First-principles data

crystal	symmetry	case	observed	theory	remark	result
BaAgBr6	R-3m	-	-	DFT-HSE06	without LO-TO splitting	highest optical phonon frequency at Γ 176 1/cm
MnCoNi10	C2/m	-	-	MEAM (force field)	without LO-TO splitting	highest optical phonon frequency at Γ 320 1/cm
cassiterite (O2Sn)	-	-	bulk modulus = 212.3 GPa (rutile)	DFT-r2SCAN	-	bulk modulus 208 GPa
Li2S2ScSe2Tl	P1	-2.25% uniaxial strain along [010]	-	DD-r2SCANH	-	theoretical direct band gap 3.311 eV